| Formula | Case | Method | Remark | Nuclear quadrupole coupling constant C_Q of ⁷¹Ga [MHz] | EFG asymmetry parameter η |
|---|---|---|---|---|---|
| amorphous GaZnO_x (Ga/Zn = 5/1) | Ga atom (neighbours O at 1.88, 1.90, 1.94 and 1.97 Å; H at 1.74 Å; nearest metal Ga at 2.93 Å; 1.74 Å from the defect) at an O vacancy holding two H (charge 0; as two H on metals; the missing O was bonded to 3 Ga; nearest metals Ga at 1.7 Å, Ga at 1.9 Å, Ga at 2.1 Å, Zn at 2.9 Å and Ga at 3.0 Å) | LAK on r2SCAN geometries | such values missed their lab check; a learned potential made the glass | 22.1 | 0.39 |